First-principles data

Ag₂SnSTe₂ (P3m1) was studied in r²SCAN-L, where its volume equals 25 A^3/atom.